Computed values

Q: What does r2SCAN+rVV10 give for an m-Hf$_{0.5}$Zr$_{0.5}$O$_{2}$ ($\bar{1}$11) slab in vacuum (P21/c, 6 cation layers) (Hf and Zr in alternate planes, bare, doped with 1 Si for Hf per 44 Å² cell, dopants in the second cation layer) (remark: this method missed its lab check)?
A: The E$_{seg}$ (vs. middle of the slab, negative = favorable) is -0.035 eV per Si.

Task: estimate the PBEsol on r2SCAN+rVV10 geometries result for a slab model of the tetragonal HfO$_{2}$ (101) surface (P42/nmc, free-standing, 6 cation layers) (indexed on a 3.6 × 3.6 × 5.2 Å cell, 1×2 cell, bare, doped with 1 Si for Hf per 89 Å² cell, dopants in the second cation layer) (remark: the same calculation in r2SCAN+rVV10 missed its lab check).
Answer: E$_{seg}$ (vs. middle of the slab, negative = favorable) -0.227 eV per Si